DFT results

Q: What does HSE give for LaNb3O9 in P21/m?
A: The optical dielectric constant is 5.06, the n is 2.25, the optical birefringence is 0.156, the sub-bandgap reflectance is 0.148 and the electronic polarisability is 23.5 Å³ per formula unit.

Task: estimate the r²SCAN and HSE06 result for hexagonal Tb₃FeGaS₇ in #173.
Answer: optical dielectric constant 6.53, lattice contribution to the static dielectric constant 9.33, n 2.55, optical birefringence 0.044, sub-bandgap reflectance 0.191 and electronic polarisability 38.3 Å³ per formula unit

Task: estimate the HSE result for trigonal Sn₂TeS₆ in #162.
Answer: optical dielectric constant 8.66, n 2.94, optical birefringence 0.902, sub-bandgap reflectance 0.243 and electronic polarisability 36.7 Å³ per formula unit

Q: What does r²SCAN and r²SCAN+rVV10 give for rhombohedral BiInSe₂ in #160?
A: The optical dielectric constant is 19.0, the lattice contribution to the static dielectric constant is 45.8, the n is 4.35, the optical birefringence is 0.242, the sub-bandgap reflectance is 0.392 and the electronic polarisability is 23.9 Å³ per formula unit.

Task: estimate the r²SCAN result for rhombohedral Ca₃La₄O₉ in #146 (remark: has imaginary modes).
Answer: optical dielectric constant 3.82, n 1.95, optical birefringence 0.026, sub-bandgap reflectance 0.104, electronic polarisability 32.3 Å³ per formula unit and highest longitudinal-optic (LO) polar mode frequency 603 cm-1

Task: estimate the r²SCAN and r²SCAN+rVV10 result for orthorhombic Cs₂Sn₂O₃ in #62.
Answer: optical dielectric constant 3.79, lattice contribution to the static dielectric constant 3.81, n 1.95, optical birefringence 0.113, sub-bandgap reflectance 0.103 and electronic polarisability 21.1 Å³ per formula unit

Task: estimate the r²SCAN result for KYP4O12 in P21.
Answer: optical dielectric constant 2.58, lattice contribution to the static dielectric constant 4.17, n 1.61, optical birefringence 0.020, sub-bandgap reflectance 0.054 and electronic polarisability 19.5 Å³ per formula unit

Q: What does r²SCAN give for monoclinic SnSiF₆ in #15?
A: The optical dielectric constant is 2.56, the lattice contribution to the static dielectric constant is 16.4, the n is 1.60, the optical birefringence is 0.035, the sub-bandgap reflectance is 0.053 and the electronic polarisability is 8.33 Å³ per formula unit.

Q: What does r²SCAN and r²SCAN+rVV10 give for monoclinic CsAuCl₄ in #15?
A: The optical dielectric constant is 3.38, the lattice contribution to the static dielectric constant is 1.77, the n is 1.84, the optical birefringence is 0.247, the sub-bandgap reflectance is 0.087 and the electronic polarisability is 19.1 Å³ per formula unit.

Q: What does HSE give for double perovskite La₂MgSnO₆?
A: The optical dielectric constant is 4.02, the n is 2.00, the optical birefringence is 0.034, the sub-bandgap reflectance is 0.112 and the electronic polarisability is 15.5 Å³ per formula unit.

Task: estimate the r²SCAN result for cubic CaTiF₆ in #225 (remark: has imaginary modes).
Answer: optical dielectric constant 2.05, lattice contribution to the static dielectric constant 3.84, n 1.43, optical birefringence 0.000, sub-bandgap reflectance 0.032 and electronic polarisability 8.66 Å³ per formula unit

Task: estimate the r²SCAN result for cubic BaSnF₆ in #225 (remark: has imaginary modes).
Answer: optical dielectric constant 1.79, lattice contribution to the static dielectric constant 2.72, n 1.34, optical birefringence 0.000, sub-bandgap reflectance 0.021 and electronic polarisability 9.44 Å³ per formula unit

Task: estimate the r²SCAN result for orthorhombic MgZn₂O₃ in #44.
Answer: optical dielectric constant 3.70, lattice contribution to the static dielectric constant 3.90, n 1.92, optical birefringence 0.021, sub-bandgap reflectance 0.100 and electronic polarisability 8.00 Å³ per formula unit

Task: estimate the HSE result for tetragonal BaSrNb₄O₁₂ in #123.
Answer: optical dielectric constant 5.24, n 2.29, optical birefringence 0.000, sub-bandgap reflectance 0.153 and electronic polarisability 35.1 Å³ per formula unit
When Ba0.5Sr0.5Nb2O6 (alloy, P4bm) is measured, the refractive index is 2.2734 (single crystal, at 632.8 nm, along c, 298 K) and the size of the birefringence is 0.039 (single crystal, at 632.8 nm, 298 K).

Q: What does HSE give for cubic Rb₂PbCl₆ in #225?
A: The optical dielectric constant is 3.06, the n is 1.75, the optical birefringence is 0.000, the sub-bandgap reflectance is 0.074 and the electronic polarisability is 25.3 Å³ per formula unit.

Q: What does HSE give for monoclinic Sr₂SiS₄ in #11?
A: The optical dielectric constant is 4.27, the n is 2.07, the optical birefringence is 0.008, the sub-bandgap reflectance is 0.121 and the electronic polarisability is 21.5 Å³ per formula unit.

Q: What does r²SCAN give for orthorhombic YScS₃ in #62?
A: The optical dielectric constant is 7.19, the lattice contribution to the static dielectric constant is 13.1, the n is 2.68, the optical birefringence is 0.082, the sub-bandgap reflectance is 0.209 and the electronic polarisability is 17.1 Å³ per formula unit.

Q: What does HSE give for trigonal MgZnNiF₆ in #163?
A: The optical dielectric constant is 2.25, the n is 1.50, the optical birefringence is 0.018, the sub-bandgap reflectance is 0.040 and the electronic polarisability is 6.90 Å³ per formula unit.

Q: What does PBEsol+U give for monoclinic Ir(SO₄)₂ in #12 (remark: has imaginary modes)?
A: The optical dielectric constant is 3.52, the n is 1.88, the optical birefringence is 0.988, the sub-bandgap reflectance is 0.093, the electronic polarisability is 19.4 Å³ per formula unit and the highest longitudinal-optic (LO) polar mode frequency is 1352 cm-1.

Task: estimate the HSE result for hexagonal Sm₃AgSiS₇ in #173.
Answer: optical dielectric constant 6.50, n 2.55, optical birefringence 0.024, sub-bandgap reflectance 0.191 and electronic polarisability 39.8 Å³ per formula unit

Q: What does HSE give for monoclinic Sr₃LaCr₂Mo₂O₁₂ in #6?
A: The optical dielectric constant is 6.14, the n is 2.48, the optical birefringence is 0.090, the sub-bandgap reflectance is 0.181 and the electronic polarisability is 36.7 Å³ per formula unit.

Task: estimate the HSE result for NiP4O11 in P21/c.
Answer: optical dielectric constant 2.44, n 1.56, optical birefringence 0.033, sub-bandgap reflectance 0.048 and electronic polarisability 16.1 Å³ per formula unit

Task: estimate the HSE result for triclinic ScSeS in #2.
Answer: optical dielectric constant 8.35, n 2.89, optical birefringence 0.556, sub-bandgap reflectance 0.236 and electronic polarisability 10.9 Å³ per formula unit

Task: estimate the HSE result for orthorhombic Sr₂InAlS₅ in #36.
Answer: optical dielectric constant 5.05, n 2.25, optical birefringence 0.081, sub-bandgap reflectance 0.148 and electronic polarisability 28.8 Å³ per formula unit